DFT results

At the r2SCAN with HSE06's shift level, a-As$_{39}$Se$_{37}$Ge$_{24}$ (remark: a learned potential made the glass) shows a refractive index at 1550 nm of 3.315.

According to r2SCAN+rVV10, a-HfO$_{2}$-PbO (50 mol% PbO, balance HfO$_{2}$) (remark: a learned potential made the glass) has a density of 8.740 g/cm³, a Young's modulus of 58.453 GPa, a mean coordination of the cations of 5.317, a mean bond length of 2.237 Å and a formation energy of -2.699 eV/atom.

At the r2SCAN+rVV10 level, a-Se$_{69}$Ge$_{26}$Te$_{5}$ (remark: a learned potential made the glass) shows a harmonic heat capacity (100 K) of 0.212 J/(g K), a harmonic heat capacity (150 K) of 0.254 J/(g K), a harmonic heat capacity (200 K) of 0.276 J/(g K), a harmonic heat capacity (250 K) of 0.288 J/(g K), a harmonic heat capacity (300 K) of 0.295 J/(g K) and a harmonic heat capacity (400 K) of 0.303 J/(g K).

According to r2SCAN+rVV10, amorphous Sb35Ge17Se48 (remark: a learned potential made the glass; its conductivities tend to be high) has a Cahill-Pohl minimum thermal conductivity at 300 K of 0.28 W/(m K), a Cahill-Pohl minimum thermal conductivity at high temperature of 0.28 W/(m K), a longitudinal speed of sound of 2.37 km/s and a transverse speed of sound of 1.26 km/s.

At the r²SCAN level, amorphous W63Ti19Al18 (remark: a learned potential made the glass; some cells are partly ordered; not converged) shows a thermopower at 300 K of 3.8 μV/K.

At the r2SCAN+rVV10 level, amorphous C70H30 at 1.951 g/cm³ (remark: a learned potential made the glass) shows a pressure of 4.4 GPa.

At the r2SCAN with HSE06's shift level, a-Te$_{56}$As$_{23}$Ge$_{21}$ (remark: a learned potential made the glass) shows a refractive index at 1550 nm of 4.390.

According to HSE06, B on Al's site in amorphous AlN (mean over sites) (remark: this method failed its lab check in oxides; a learned potential made the glass; the carrier often lies away from the defect) has a transition level above valence band (+1/0) of 0.61 eV, a transition level below conduction band (+1/0) of 2.91 eV, a transition level above valence band (0/-1) of 3.35 eV and a transition level below conduction band (0/-1) of 0.17 eV.